Computed values

Crystal & Case & Method & Remark & Defect segregation energy, E$_{seg}$, from the NiSi$_{2}$ bulk to the boundary (negative for attraction) [eV] \\
\hline
diffusion of the pair of substitutional B and a vacancy on Si sites along the Σ3 (111)[1-10] symmetric tilt grain boundary in fluorite NiSi2 & - & RPBE & not checked against measurements & 0.45 \\
diffusion of the pair of substitutional Cl and a vacancy on Si sites along the coincidence interface of Si-terminated NiSi2(111) with Ti-terminated TiN(111) & 7:12 lattice match, 10.9° rotation, strains of -2.8% and -2.8% in TiN & r2SCAN & this method missed its lab check; an idealized interface & -0.86 \\